Compound & Symmetry & System & Functional & Remark & Result & experiment \\
\hline
Al & Fm-3m & (001) surface, 22.2 Å film & DFT (LDA) & - & E$_{surf}$ 1.12 J/m2 & Al (Fm-3m): mean surface energy 1.14 J/m² (at 23-32% of melting temperature, possibly oxidized surface, void annealing) \\
rhombohedral SrCaF$_{4}$ & R$\bar{3}$m, rhombohedral & neutral F vacancy (V$_\text{F}$) (10-fold site), supercell of 24 atoms & DFT-PBE & - & net spin magnetic moment per cell 1 Bohr magnetons; max. atomic spin moment m$_{s}$ 0.032 Bohr magnetons & - \\
PdCoPt3Ni3 & P-4m2 & Cu substituting for Pt (next to 4 Ni, 4 Pd and 4 Pt), 8.33% Cu & DFT-PBEsol & - & cell length a 3.701 Å; cell parameter along the c axis 7.409 Å; average distance from the dopant site to its 12 nearest neighbors 2.660 Å; ΔV/V (per-atom volumes) -0.934 % & - \\
HfSiC2 & R3m & (11-20) surface, 4.9 Å film & DFT-PBE & doubtful: the gap is so narrow that the bands may be crossed or inverted & computed E$_{g}$ (direct) 0.054 eV & - \\
monoclinic Mo$_{2}$WNb$_{2}$(110) surface & C2/m, monoclinic & 4.2 Å slab & DFT-PBE & - & D(E) averaged from about 0.2 eV below to about 0.2 eV above E$_{F}$ 1.160 states/eV per atom & - \\
zinc-blende GaN & - & - & PBEsol+D3 & doubtful: it includes the strain energy of another functional's geometry & formation energy from the elements -0.57 eV/atom & GaN (P63mc): formation enthalpy -37.7 kcal/mol, or -0.817 eV/atom (standard heat of formation extracted from N2 equilibrium pressure curve, equilibrium N2 pressure) \\
tetragonal Tc$_{2}$ThSi$_{2}$ & I4/mmm, tetragonal & Th-site Sr (Sr$_\text{Th}$), 1 in every 5, with +1.6% equibiaxial strain parallel to (001) in the ordered crystal's frame & DFT-r2SCAN & - & D(E) averaged from about 0.4 eV below to about 0.4 eV above E$_{F}$ 0.821 states/eV per atom & - \\
tetragonal Nb$_{2}$Ti$_{2}$CN$_{3}$ & I4/mmm, tetragonal & - & DFT-r2SCAN & - & D(E) averaged from about 0.4 eV below to about 0.4 eV above E$_{F}$ 0.410 states/eV per atom & - \\
monoclinic ZrNF(001) surface & P2$_{1}$/c, monoclinic & 7.9 Å slab & HSE06@PBE & - & ionisation energy 3.61 eV & - \\
2H β-GaSe & - & isolated sheet, 2 ML & PBE+D3(BJ)+SOC & - & ionisation energy 5.46 eV & GaSe (phase not stated): ionisation energy 5.4 eV \\
trigonal In$_{6}$PN$_{5}$(10$\bar{1}$0) surface & P31m, trigonal & 10.9 Å slab & DFT-PBEsol & - & CBM depth below vacuum 4.62 eV & - \\
rhombohedral In$_{5}$P$_{2}$As$_{3}$(11$\bar{2}$0) surface & R3m, rhombohedral & 8.5 Å slab & DFT-PBEsol & - & CBM depth below vacuum 4.04 eV & - \\